β-ZrF$_{4}$(100) slab, reaction Zr* + 4 F* + 3 SiH4(g) → Zr vacancy + ZrH3F(g) + 3 SiH3F(g) at a top Zr atom (originally bonded to 6 F), 1.54 nm² surface cell by r2SCAN+rVV10 (remark: this method missed its lab check on which materials etch) => net reaction energy per atom removed 7.08 eV
GaF3(01-12) at its fivefold site, reaction Ga* + 3 F* + 3 Sn(acac)2(g) → Ga vacancy + Ga(acac)3(g) + 3 SnF(acac)(g) at a top Ga atom (originally bonded to 5 F), 2.01 nm² cell by HSE06-D3(BJ)//r2SCAN+rVV10 (remark: r2SCAN+rVV10 missed its lab check on which materials etch) => net reaction energy per atom removed 2.39 eV
α-AlF$_{3}$(01$\bar{1}$2) with one extra AlF$_{3}$ formula unit, reaction Al* + 3 F* + CH3SH(g) → AlF2(SCH3)(g) + HF(g) at the added Al atom (originally bonded to 5 F), 1.92 nm² surface cell by RPBE//r2SCAN+rVV10 (remark: r2SCAN+rVV10 missed its lab check on which materials etch) => net reaction energy per atom removed 2.49 eV
β-ZrF$_{4}$(100) slab, reaction Zr* + 4 F* + 2 NH3(g) → Zr vacancy + ZrF2(NH2)2(g) + 2 HF(g) at a top Zr atom (originally bonded to 6 F), 1.54 nm² surface cell by r2SCAN+rVV10 (remark: this method missed its lab check on which materials etch) => net reaction energy per atom removed 6.00 eV
bulk HfF4 (C2/c), etch reaction HfF4(s) + TMEDA(g) → HfF4(TMEDA)(g) (TMEDA = tetramethylethylenediamine) by r2SCAN+rVV10 => net reaction energy per atom removed 0.56 eV
amorphous Al2O3 with 7.2 F per nm², reaction Al* + 3 F* + HNMe2(g) → Al vacancy + AlF2(NMe2)(g) + HF(g) at a top Al atom (originally bonded to 2 O and 2 F), 1.11 nm² cell by rev-vdW-DF2//r2SCAN+rVV10 (remark: r2SCAN+rVV10 missed its lab check on which materials etch; one patch of a glass that a learned potential made; the surface is metastable, as it has a lower form) => net reaction energy per atom removed 3.60 eV
(0001) LaF$_{3}$, reaction La* + 3 F* + Hhfac(g) → La vacancy + LaF2(hfac)(g) + HF(g) at a top La atom (originally bonded to 9 F), 1.33 nm² surface cell by ωB97M-V//r2SCAN+rVV10 (remark: r2SCAN+rVV10 missed its lab check on which materials etch) => net reaction energy per atom removed 5.89 eV
fluorinated bixbyite In2O3(111), with 3.4 F per nm², reaction In* + 3 F* + 2 pyridine(g) → In vacancy + InF3(py)2(g) (py = pyridine) at a top In atom (originally bonded to 3 O and 3 F), 1.78 nm² cell by HSE06-D3(BJ)//r2SCAN+rVV10 (remark: not checked against measurements) => net reaction energy per atom removed 3.48 eV
surface-fluorinated wurtzite ZnO(10$\bar{1}$0), θ(F) = 11.9 nm⁻², reaction Zn* + 2 F* + 2 CH4(g) → Zn vacancy + Zn(CH3)2(g) + 2 HF(g) at a top Zn atom (originally bonded to 4 F and 1 O), 1.34 nm² surface cell by HSE06-D3(BJ)//r2SCAN+rVV10 (remark: r2SCAN+rVV10 missed its lab check on which materials etch; the surface is metastable, as it has a lower form) => net reaction energy per atom removed 4.21 eV
amorphous HfO2 with 6.7 F per nm², reaction Hf* + 4 F* + 4 HCOOH(g) → Hf vacancy + Hf(HCOO)4(g) + 4 HF(g) at a top Hf atom (originally bonded to 5 F and 1 O), 1.19 nm² cell by rev-vdW-DF2//r2SCAN+rVV10 (remark: r2SCAN+rVV10 missed its lab check on which materials etch; one patch of a glass that a learned potential made; the surface is metastable, as it has a lower form) => net reaction energy per atom removed 4.32 eV
(10$\bar{1}$4) surface of NiCl$_{2}$ with one extra NiCl$_{2}$ unit, reaction Ni* + 2 Cl* + 2 Hhfac(g) → Ni(hfac)2(g) + 2 HCl(g) at the added Ni atom (originally bonded to 4 Cl), 1.44 nm² surface cell by rev-vdW-DF2//r2SCAN+rVV10 (remark: r2SCAN+rVV10 missed its lab check on which materials etch; a structure isn't fully relaxed; another spin state is close in energy) => net reaction energy per atom removed -0.02 eV
fluorinated monoclinic HfO$_{2}$($\bar{1}$11) surface at a F coverage of 18.3 nm⁻², reaction Hf* + 4 F* + 4 SiCl4(g) → Hf vacancy + HfCl4(g) + 4 SiFCl3(g) at a top Hf atom (originally bonded to already come out onto the surface, 6.3 Å from its site, and has 6 F), 1.31 nm² cell of a rebuilt version of the surface by HSE06-D3(BJ)//r2SCAN+rVV10 (remark: r2SCAN+rVV10 missed its lab check on which materials etch; the surface has many rebuilt forms, and lower ones may exist; the surface is metastable, as it has a lower form) => net reaction energy per atom removed 1.40 eV